First-principles data

r2SCAN molecular dynamics predicts that the recoil ejection of SiF from the surface of Cl-terminated Si(111) (initially one Cl per surface Si) with 0.9 Cl atoms per nm² replaced by F (single trajectory, recoil energy 7.732 eV, whole SiF group kicked along the outward surface normal, 3 Si–Si bonds to the surface, group's Si atom 2.07 Å below the topmost atom, 1.15 nm² cell, 0 K) has a magnetization integrated over the atomic spheres of the SiF at 9.38 fs of 0.00 μB, a magnetization integrated over the atomic spheres of the SiF at 19.89 fs of 0.00 μB, a magnetization integrated over the atomic spheres of the SiF at 33.26 fs of 0.00 μB, a magnetization integrated over the atomic spheres of the SiF at 49.62 fs of 0.08 μB, a magnetization integrated over the atomic spheres of the SiF at 67.88 fs of 0.08 μB and a magnetization integrated over the atomic spheres of the SiF at 90.71 fs of 0.11 μB.
RPBE gives an ordered alloy with Mg on 1 of 8 Ga sites in GaN in P63mc (wurtzite structure, neutral Ga7MgN8 cell of symmetry P3m1, in tension along [0001], other stresses relaxed) (remark: not checked against measurements; earlier instabilities weren't tested) an ideal tensile strength (ITS, first local maximum in true stress) of 24.7 GPa, an ε_eng at peak tensile stress of 12.5 % and an ideal tensile strength change (σ_alloy − σ_host)/σ_host of -5.3 %.
rev-vdW-DF2 gives gaseous Y(C12H24N3)3 (C12H24N3 has SMILES CC(C)N=C([N-]C(C)C)N1CCCCC1) (corresponding to a hypothetical crystal of space group P-1 with a primitive cell of 2 formula units, packed as in the Ce analogue) a μ of 0.18 D and an average Y-N bond distance of 2.378 angstrom.
DD-r2SCAN predicts that an oxygen interstitial (O_{i}) in baddeleyite (zirconium oxide) (total magnetic moment 0 μB for q = +2 and 1 μB for q = +1) (remark: a lower electronic state was found; one charge is never the lowest (negative U); such values missed their lab check) has an energy released on relaxing charge state +2 from the equilibrium geometry of charge state +1 to its own of 1.74 eV, a Huang–Rhys factor S for relaxation in charge state +2 from the geometry of charge state +1 of 27, an effective phonon energy ħΩ in charge state +2, along the +2/+1 configuration coordinate of 61 meV, an energy released on relaxing charge state +1 from the equilibrium geometry of charge state +2 to its own of 3.99 eV, a Huang–Rhys factor S for relaxation in charge state +1 from the geometry of charge state +2 of 120 and an effective phonon energy ħΩ in charge state +1, along the +2/+1 configuration coordinate of 31 meV.
RPBE//rev-vdW-DF2 gives the reaction Al(iPr-amd)(C2H5)* → Al(iPr-amd)* + C2H5* on Al/Cu-terminated θ-CuAl2(101) (iPr-amd: N,N'-diisopropylacetamidinate) (remark: this method puts whole depositions too far uphill) a reaction energy with each species adsorbed separately of -0.23 eV.
DFT-HSE06 gives the chlorine–chlorine complex (ClO–ClO) in cuprite (dicopper oxide) (lowest-energy configuration for each charge state) (remark: not checked against measurements) a relaxation volume (charge state +1, electron reservoir at the VBM) of 15.8 Å3 and an Ω_rel for q = +1 with EF at the conduction-band minimum of 19.6 Å3.
ωB97M-V//r2SCAN+rVV10 predicts that the reaction Ga(C2H5)2* + F* → Ga vacancy + GaF(C2H5)2(g) at a top Ga atom (originally bonded to 5 F) on amorphous GaF3 (a-GaF3) (1.39 nm² supercell) (remark: not checked against measurements; a state may be metastable; one site of one small amorphous model) has an etch product desorption energy of 2.54 eV.
r2SCAN+rVV10 gives the reaction P-O + CH3OH → P-OCH3 + H-O of one molecule with one P-O bond in phosphorus-doped oxide (PSG) with 1 P per 8 Si (Si32P4O74 cell) (at the transition state, at one 1.59 Å P–O bond picked for a low product, with the attacked P bonded to 4 O, and the leaving O to 2 P at 132° to the bond) (remark: the glass is a bond-switching model; the highest of 2 saddles; the H passes by way of another atom; a higher saddle may lie on the way) a q_Bader(attacked P) of 3.72 e, a QTAIM charge of the leaving O atom of -1.54 e, a partial charge (Bader) on the molecule's O of -1.26 e and an AIM charge on the hydrogen atom being transferred of 0.63 e.